DFT results

monoclinic yttrium lutetium tantalum oxide (YLuTa2O8) (P2); GGA-PBEsol (remark: without LO-TO splitting); maximum zone-center phonon frequency (no LO-TO splitting) 807 1/cm
monoclinic cadmium mercury zinc telluride (CdHg4ZnTe6) (Cm); Stillinger-Weber (force field) (remark: without LO-TO splitting); maximum zone-center phonon frequency (no LO-TO splitting) 248 1/cm
tetragonal ordered InSb0.5P0.5 (P-4m2); SevenNet-l3i5 (machine-learned potential) (remark: without LO-TO splitting); maximum zone-center phonon frequency (no LO-TO splitting) 303 1/cm
monoclinic magnesium zinc chloride (Mg2ZnCl6) (C2/m), +2% biaxial strain parallel to (001); PBE+D3(BJ) (remark: without LO-TO splitting); maximum zone-center phonon frequency (no LO-TO splitting) 309 1/cm